Computed values

Task: estimate the HSE result for a (010) slab of GaZn2CuSr in Imm2, orthorhombic (8.5 Å thick film).
Answer: WF 3.4 eV

Q: What does HSE give for tin replacing silicon in TiSrSi2O7 in Cmcm, orthorhombic (1 out of 8) (remark: doubtful: a label or description may not fit the structure that was computed)?
A: The average bond length at the dopant site (4 nearest neighbors) is 1.951 Å.

Q: What does MS2 give for CsLiCl2 in P4/nmm (remark: doubtful: it includes the strain energy of another functional's geometry)?
A: The enthalpy of formation is -2.0 eV/atom.

Q: What does HSE give for neutral carbon at an interstitial site in Al7Ag5 in Pm, monoclinic (24-site supercell, μ_Al at the Al-rich limit) (remark: doubtful: it includes the strain energy of another functional's geometry)?
A: The formation enthalpy is 1.4 eV.

Task: estimate the r2SCAN+D3(BJ)-ATM result for a neutral vacancy on the niobium sublattice in NbY3O7 in C2221, orthorhombic (cell size N_atoms = 44).
Answer: calculated largest energy gap near the Fermi level 2.267 eV and calculated ε(lowest unoccupied) − ε(highest occupied) 0.037 eV

Task: estimate the DFT-LDA result for a (110) slab of IrRu2Si3 in P4/mmm, tetragonal (10.4 Å thick film).
Answer: WF 5.1 eV

Q: What does HSEsol give for palladium replacing rhodium (8-fold site) in Ga3Rh4Sc in R-3m, rhombohedral (1 out of 16)?
A: The DOS within ~0.4 eV of EF is 0.240 states/eV per atom.

Task: estimate the DFT-LDA result for zinc replacing lithium in CuLi2As in P-3m1, trigonal (1 out of 36).
Answer: DOS within ~0.4 eV of EF 0.079 states/eV per atom

Task: estimate the TM result for a neutral vacancy on the zinc sublattice (next to 2 Zn) in AlZn3Sr3 in P-1, triclinic (28-atom supercell, referenced to the pure elements) (remark: doubtful: it includes the strain energy of another functional's geometry).
Answer: formation enthalpy 0.6 eV

Task: estimate the GGA-PBEsol result for a neutral Sb-on-As antisite in In4AsSb3 in P-1 (32-atom cell).
Answer: DOS within ~0.4 eV of EF 0.556 states/eV per atom

Task: estimate the PBEsol+DMFT result for a (0001) slab of In2Ti3 in R-3m, rhombohedral (4.9 Å thick film).
Answer: largest lasting magnetic moment of any d shell in the paramagnetic regime 1.162 μB and instantaneous d-shell moment (maximum over sites) 1.899 μB

Q: What does r2SCAN+D3(BJ) give for GeSSe in Pmm2, orthorhombic?
A: The calculated lowest direct bandgap is 0.309 eV.

Q: What does GGA-PBEsol give for CuFrAs in C2/m, monoclinic?
A: The atomic volume is 31 A^3/atom.

Q: What does HSE give for neutral antisite silicon on the germanium sublattice (site 1 of 2) in ZrGe2Si3N8 in Cc, monoclinic (28-atom supercell, referenced to the pure elements)?
A: The formation enthalpy is -2.2 eV.

Task: estimate the GGA-PBEsol result for HgAg2GeSSe3 in Cm, monoclinic.
Answer: atomic volume 25 A^3/atom

Q: What does rev-vdW-DF2 give for a neutral vacancy on the platinum sublattice (site 3 of 3) in Al3Pt4MgCa2 in P-4m2, tetragonal (cell size N_atoms = 40)?
A: The DOS within ~0.4 eV of EF is 0.436 states/eV per atom.

Task: estimate the r²SCAN result for a (10-10) film of AgTl2VCl6 (about 12 Å thick (on the ordered crystal's own axes), with I for the outermost Cl).
Answer: valence band maximum below the vacuum level 5.8 eV

Q: What does MS-PBEl give for tantalum replacing zirconium (site 2 of 2) in Zr2HfSc in Pnma, orthorhombic (1 out of 16) (remark: doubtful: it includes the strain energy of another functional's geometry)?
A: The substitution energy E_sub is 0.6 eV.

Task: estimate the r²SCAN result for CrTaTi2N3 in C2/m, monoclinic.
Answer: total magnetic moment per atom 0.2 μB per atom

Task: estimate the DFT-LDA result for a (11-20) slab of Ru3Mo2W in P-6m2, hexagonal (6.9 Å thick film) (remark: doubtful: it includes the strain energy of another functional's geometry).
Answer: surface energy σ 3.4 J m⁻²

Task: estimate the HSE result for manganese replacing copper in Cu4AgGd in F-43m, cubic (1 out of 16).
Answer: DOS within ~0.4 eV of EF 0.362 states/eV per atom, degree of spin polarisation around EF -7.13 %, net spin magnetization integrated over the cell 33.86 μB and maximum local spin moment 7.152 μB

Task: estimate the HISS result for ordered Mg0.5Cd0.25Zn0.25Se in P3m1, trigonal.
Answer: calculated largest energy gap near the Fermi level 2.742 eV and calculated ε(lowest unoccupied) − ε(highest occupied) 2.742 eV

Task: estimate the GGA-PBEsol result for a slab model of the (010) surface of Rh2Sc7Se2 (thickness t ≈ 14 Å (ordered-cell indices), Ru substitution at the outermost Rh sites).
Answer: average distance from each atom to its closest neighbor 2.612 Å, vertical distance between the top and bottom atoms 12.37 Å and substituent–host NN distance in the slab 2.470 Å

Task: estimate the MACE-MPA-0 (machine-learned potential) result for Ta2W5 in R-3m.
Answer: stiffness matrix element C44 144.1 GPa, Hill-averaged Poisson ratio 0.330, aggregate compressional wave velocity VP 5.284 km/s, transverse elastic wave velocity in the polycrystal 2.662 km/s and θD from elastic constants 348.3 K

Q: What does SevenNet-l3i5 (machine-learned potential) give for Ni5Pt2 in C2/m, monoclinic?
A: The atomic volume is 12 A^3/atom.

Q: What does GGA-PBEsol give for Ga2Ru2V3 in R-3m, rhombohedral?
A: The atomic volume is 13 A^3/atom.

Task: estimate the HSE result for Fe2NiGa in F-43m (remark: doubtful: it includes the strain energy of another functional's geometry).
Answer: enthalpy of formation -0.2 eV/atom

Task: estimate the r2SCAN+SOC result for Ga2Au3Ba in P6/mmm, hexagonal.
Answer: DOS within ~0.4 eV of EF 0.410 states/eV per atom

Task: estimate the r²SCAN result for lead replacing antimony in rubidium pentafluoroantimonate (Rb2SbF5) in Cmcm, orthorhombic (1 out of 4).
Answer: net spin magnetization integrated over the cell 1 μB and maximum local spin moment 0.161 μB

Q: What does HSE give for a neutral vacancy on the lead sublattice (site 2 of 3) in SnPb3SSe3 in R3m, rhombohedral (cell size N_atoms = 32)?
A: The calculated largest energy gap near the Fermi level is 0.438 eV and the calculated ε(lowest unoccupied) − ε(highest occupied) is 0.438 eV.

Q: What does r²SCAN give for PdCo2FeB4 in P-1, triclinic (remark: doubtful: it includes the strain energy of another functional's geometry)?
A: The enthalpy of formation is -0.1 eV/atom.

Task: estimate the rVV10 result for cobalt replacing silicon in dizirconium silicide (Zr2Si) in I4/mcm, tetragonal (1 out of 8).
Answer: DOS within ~0.4 eV of EF 0.815 states/eV per atom